DFT results

Crystal; Space group; Case; Functional; Strain-induced change in total energy [meV per atom]; Average in-plane stress (tensile positive) [GPa]
SnSi3; P-3m1; -1% biaxial strain in the (10-10) plane; GFN1-xTB (tight binding); 2.050; -1.407